Simulation summary

r²SCANh run on Ag₂₄Sb₇SiS₃₂ (space group Cm) finished: average volume per atom = 23.9 Å³ per atom
r²SCAN run on Ta3B2 (space group P4/mbm), (201) surface (remark: on (201), next to Ta) finished: Ea(CH₄* dissociation, r2SCAN) = 0.62 eV, Ea(CH₄(g) dissociative adsorption, r2SCAN) = 0.445 eV, adsorption energy ΔE_ads of CH₄ dissociated into neighboring fragments, calculated with r2SCAN = -1.74 eV, TS energy for CH₄ bond scission calculated with the r2SCAN meta-GGA = 0.45 eV